Within PET-OMAD-S (machine-learned potential), a (100) slab of θ-Al<sub>2</sub>O<sub>3</sub> (thickness t = 22.9 Å) is found to have a γ<sub>surf</sub> of 0.73 J m⁻². Experiment gives Al2O3 (phase not stated) a mean surface energy of 0.905 J/m² (polycrystal).

Within PBE, the (10-10) surface of Li6AgZn (R-3m) (3.9 Å film) (remark: doubtful: it includes the strain energy of another functional's geometry) is found to have a γ<sub>surf</sub> of 0.75 J m⁻².

The (10-11) surface of trigonal Te (P3221) (5.3 Å film) was studied in PBE (remark: doubtful: it includes the strain energy of another functional's geometry), where its γ<sub>surf</sub> equals 0.34 J m⁻².

A (001) slab of FeCrSi<sub>2</sub> (No. 4) (thickness t = 13.5 Å) was studied in PBE (remark: doubtful: it includes the strain energy of another functional's geometry), where its γ<sub>surf</sub> equals 2.71 J m⁻².

A (100) slab of KMgBi (No. 129) (thickness t = 7.3 Å) was studied in PBEsol, where its γ<sub>surf</sub> equals 0.45 J m⁻².

Within PBEsol, a (001) slab of rutile TiO<sub>2</sub> (No. 136) (thickness t = 4.4 Å) is found to have a γ<sub>surf</sub> of 2.10 J m⁻². Measurements on TiO2 (rutile, P42/mnm) find a mean surface energy of 2.2 J/m² (surface enthalpy).

Within PBE, a (010) slab of HfWO<sub>4</sub> (No. 65) (thickness t = 10.5 Å) is found to have a γ<sub>surf</sub> of 0.81 J m⁻².

A (001) slab of orthorhombic NiGe (thickness t = 11.5 Å) was studied in PBEsol, where its γ<sub>surf</sub> equals 1.70 J m⁻².

Within MEAM (force field), a (11-20) slab of CoNi (No. 187) (thickness t = 7.3 Å) is found to have a γ<sub>surf</sub> of 1.99 J m⁻².

Within r²SCAN, a (100) slab of Sc<sub>3</sub>Ga<sub>2</sub>N<sub>5</sub> (No. 12) (thickness t = 4.5 Å) (remark: doubtful: it includes the strain energy of another functional's geometry) is found to have a γ<sub>surf</sub> of 3.14 J m⁻².

Within LAK, a (110) slab of Pb<sub>3</sub>S<sub>2</sub>Se (No. 139) (thickness t = 11.9 Å) (remark: doubtful: it includes the strain energy of another functional's geometry) is found to have a γ<sub>surf</sub> of 0.15 J m⁻².

A (100) slab of ThAgPO (No. 129) (thickness t = 9.9 Å) was studied in optB86b-vdW (remark: doubtful: it includes the strain energy of another functional's geometry), where its γ<sub>surf</sub> equals 1.68 J m⁻².

A (11-20) slab of MgGeN<sub>2</sub> (No. 156) (thickness t = 9.7 Å) was studied in PBE, where its γ<sub>surf</sub> equals 1.01 J m⁻².

Within PBE+D3, a (110) slab of CuAu-type NaBi (thickness t = 4.8 Å) is found to have a γ<sub>surf</sub> of 0.40 J m⁻².

Within PBE, a (100) slab of CdZnTe<sub>2</sub> (No. 31) (thickness t = 9.0 Å) is found to have a γ<sub>surf</sub> of 0.16 J m⁻².

Within PBE, a (11-20) slab of LiDyS<sub>2</sub> (No. 166) (thickness t = 3.9 Å) is found to have a γ<sub>surf</sub> of 0.65 J m⁻².